* LaFeNi4 (P6222): DFT-r2SCAN theoretical bandgap energy 0.0 eV
* ScWB4 (Immm): DFT-r2SCAN net magnetization 0.0 μB per atom